Calculated properties

A gain peak (mostly the Si-H stretch of SiH2 bonded to Cl and Ge; the lower in wavenumber of 2 such) in the infrared difference spectrum (after less before, reacting groups only, field normal to the surface, 20 cm-1 line width) of the step SiH3Cl(g) → SiH2Cl* + H* (at the two atoms of one dimer (bare Si and bare Ge)) on clean Si(001)-2×1 (2.4 nm² cell) was studied in r2SCAN+rVV10 (remark: not checked against measurements; the product may have lower forms), where its infrared intensity gained (per cell, as that of one line of the same height) equals 3.0 km/mol.
A Ga atom (bonded to 4 O at 1.83 to 1.90 Å) in amorphous mixed oxide of indium, gallium and zinc in the atomic proportions 2:1:2 (quenched structure 6, no defects) was studied in r2SCAN (remark: such values missed their lab check; a learned potential made the glass), where its quadrupole coupling C_Q of ⁷¹Ga equals 17.8 MHz and its field-gradient asymmetry η equals 0.64.
A defect pair of substitutional Al on the Hf site and substitutional S on the O site (AlHf–SO) in monoclinic hafnia [P2_1/c] (charge state +3, 3-fold coordinated O site, C1 symmetry) was studied in HSE06 at r2SCAN's lattice, where its mean distance from S to 2 O neighbours (for the defect's S) equals 1.573 Å.
Within r2SCAN+rVV10, the reaction O-Zr(NMe2)3* + H2O → O-Zr(NMe2)2(OH)* + HNMe2 (co-reactant's ligand exchange; following O-H* + Zr(NMe2)4 → O-Zr(NMe2)3* + HNMe2; the grafted Zr is bonded to two O and one OH of the surface) on hydroxylated ZrO2(001) of the monoclinic phase, with 7.5 bridging OH groups per nm² (slab area 1.07 nm² per cell) is found to have a highest occupied level of the slab (before the step, relative to vacuum) of -4.79 eV, a lowest unoccupied level of the slab (before the step, relative to vacuum) of -2.24 eV and a change in the cell's outward dipole (at the transition state, from the surface before the step) of 0.23 e Å.
Within HSE06-D3(BJ), the band of the Si-O stretch of O bonded to Hf and Si (mixed with the Hf-O stretch of O bonded to Hf and Si; one mode per cell) at the reacting site after the step O-HfBr3* + H2S → O-HfBr2(SH)* + HBr (earlier: HfBr4 binds at O-H and loses Br as HBr) on α-cristobalite SiO2(101) slab bearing 4.9 single silanols (≡Si-OH) per square nanometer of surface (supercell cross-section 1.6 nm²) (remark: not checked against measurements; the product may have lower forms) is found to have an infrared intensity (per cell, field normal to the surface) of 310 km/mol.
Within optB88-vdW//rev-vdW-DF2, AlCl3* dissociation into AlCl2* and Cl* on Al-terminated Al3Ti(110) with 15.0 preadsorbed F atoms per nm² (supercell area of 1.4 nm²) (remark: the same calculation in rev-vdW-DF2 missed its lab check on clean surfaces' barriers; the saddle has no imaginary mode on a rigid slab; the surface itself rearranges; counts from the reactant's rearranged layer; may include a further rebuilding of the surface; it binds differently on the clean surface) is found to have an energy of the transition state less that on the clean surface, both relative to the gas of 1.05 eV.
Within r2SCAN+rVV10 on r2SCAN geometries, an Ca atom inserted into amorphous La2Si2O7 (q = +2, mean over supercells) (remark: not checked against measurements; a learned potential made the glass) is found to have a barrier to migrate 10 Å from its lowest site of 2.33 eV.
A C atom (bonded to H and 2 N) of intact adsorbed imidazole on hydroxylated anatase TiO2(001) at a terminal OH coverage of 4.7 nm⁻² (coverage 0.78 × 10¹⁴ cm⁻²) was studied in HSE06 ΔSCF on r2SCAN+rVV10 geometries (remark: the real surface's full reconstruction is left out), where its core-level C 1s binding energy (from the vacuum level of the adsorbate-free surface, calibrated to one measured line) equals 292.36 eV.
Substitutional Nb on the Al site (NbAl) in corundum (aluminum oxide) (charge -1, spin 3/2, about C3 symmetry, nucleus: Al with 6 O at 1.79 to 2.01 Å, 3.24 Å from the atom with the most spin, mean of 3 alike) was studied in r2SCAN on HSE06 geometries, where its quadrupole coupling eQVzz/h of ²⁷Al equals -5.12 MHz and its net spin on the atom (in its Voronoi cell) equals 0.006 electrons.
An O atom (neighbours Ga at 1.81 Å (which has 4 O), Ga at 1.91 Å (6 O), Ga at 1.95 Å (5 O)) in amorphous-phase Ga2O3 (no defects, quench #5, broadening = 1 eV, energy calibrated to expt. ZnO peak) was studied in r2SCAN with half a core hole (remark: not checked against measurements; a learned potential made the glass), where its peak cross-section of the O K-edge absorption (1st of 4 peaks) equals 1.00 Mb, its peak cross-section of the O K-edge absorption (2nd of 4 peaks) equals 1.06 Mb, its peak cross-section of the O K-edge absorption (3rd of 4 peaks) equals 0.85 Mb and its peak cross-section of the O K-edge absorption (4th of 4 peaks) equals 0.96 Mb.
Within rev-vdW-DF2//r2SCAN+rVV10, the removal of one surface atom as SiO(g) on initially bare 4H-SiC(11-20), after adsorbing 7.5 O per nm² (1.07 nm² cell) (remark: not checked against measurements; a rebuilt layer, which a real surface needn't reach; an upper bound) is found to have a removal energy (at the easiest site found, with any ligands taken from the surface) of 5.17 eV.
Within LAK on r2SCAN geometries, an O atom (bonded to 2 Ga and 1 Zn; 2.84 Å from the defect) at an O vacancy holding two H (charge +2; as one H on metal and a hydroxyl; the missing O was bonded to 1 In, 1 Ga and 1 Zn; nearest metals Ga at 2.1 Å, Zn at 2.2 Å, In at 2.7 Å, Ga at 2.8 Å and Zn at 3.1 Å) in amorphous mixed oxide of indium, gallium and zinc in the atomic proportions 1:4:1 (remark: such values missed their lab check; a learned potential made the glass) is found to have a quadrupole coupling C_Q of ¹⁷O of 5.51 MHz.